At the MS2 level, N substituting for O (next to 2 Cu) in Ba2CuO3 in Immm (16.7% N) shows a near-Fermi-level density of states (DOS, window half-width ≈ 0.4 eV) of 0.305 states/eV per atom.